First-principles data

crystal & space group & system & method & result & measured \\
\hline
V2C & P-3m1 & - & PBEsol & crystallographic density D_x 5.96 g/cm3; energy relative to competing phases 18 meV per atom; density of states at the Fermi level 0.43 per eV per atom & density = 5.75 g/cm³ (Mo2C type, x-ray) \\
Cs3BiTe3 & P2_13 & - & r2SCAN+rVV10 & net magnetization 0.00 μB/atom & - \\
Ti3VO6 & Pc & - & r2SCAN & formation energy from the elements -3.07 eV/atom & - \\
CaPtSiO5 & P-1 & - & HSE06 & calculated energy gap 2.52 eV & - \\
TlFe7Sc15GeS32 & Cm & - & r2SCAN & formation energy from the elements -1.59 eV/atom & - \\
SrIrZn(0 0 1) surface & Cmcm & - & r2SCAN & surface energy γ 0.80 J m-2 & - \\
K5In(CN2)3 & P1 & - & r2SCAN+rVV10 & crystallographic density D_x 2.66 g/cm3; energy relative to competing phases 48 meV per atom; crystal binding energy relative to isolated atoms 4.45 eV/atom & - \\
KNa11BiNb3O16 & C2 & neutral O vacancy, O-rich & r2SCAN & defect formation enthalpy ΔH_f 2.40 eV & - \\